Simulation summary

aqueous conversion of [Sn(NH2OH)2(H2O)2]²⁺ (seesaw, singlet, ligand bound by 2 O on N, protonated at amine N ×2) to [Sn(NH2OH)2(H2O)3]²⁺ (square pyramidal, singlet, ligand bound by 2 O on N, protonated at amine N ×2), balanced by liquid water; ligand, in any protonation state: hydroxylamine by ωB97M-V/SMD//B3LYP-D4 with 12 explicit outer waters and a learned potential's vibrations (remark: not checked against measurements; unsure by about 10 kJ/mol) => standard free energy change ΔG° at 25 °C 0.0 kJ mol⁻¹
aqueous conversion of [Y(C6H4O2)(OH)(H2O)5] (dodecahedral, singlet, ligand bound by 2 phenolic O) to [Y(C6H4O2)(OH)(H2O)3] (octahedral, singlet, ligand bound by 2 phenolic O), balanced by liquid water; ligand, in any protonation state: catecholate by PBE0-D3(BJ)/SMD//B3LYP-D4 with no outer waters (remark: not checked against measurements) => standard free energy change ΔG° at 25 °C -3.4 kJ mol⁻¹